Mg2Zn3HgO6 in C2; LDA (remark: doubtful: the cell and its end members may not have kept one structure); enthalpy of mixing ΔH_mix from the C2/m end members Mg5HgO6 and Zn5HgO6: -7.786 meV per atom